Compound, Space group, Functional, Volume [Å³ per atom]
ZrNi6Pt2, "Immm, #71", PBEsol, 12.4